Computed values

## O vacancy close to the SiO2/Al0.25Ga0.75N interface for the two polar orientations of Al0.25Ga0.75N, depth 2.7 Å in a-SiO2 from interface 2 with the N face (000-1) of Al0.25Ga0.75N, site with 2 Si neighbours
r²SCAN results
remark: one site in one model; includes a wider rearrangement of the stack; not converged with the cell's size; the same calculation in HSE06 missed its lab check
+2/0 CTL relative to the Al0.25Ga0.75N VBM: 2.86 eV

## As substituting for the Si of a Si dangling bond with three N back-bonds near the interface of Si3N4 on the polar faces of Al0.25Ga0.75N, interface 2, Al0.25Ga0.75N (000-1) (N face)/amorphous Si3N4, d = 5.1 Å into the Si3N4
TASK results
remark: one site in one model; the same calculation in HSE06 missed its lab check
0/-1 CTL relative to the Al0.25Ga0.75N VBM: 2.58 eV
-1/-2 CTL relative to the Al0.25Ga0.75N VBM: 3.27 eV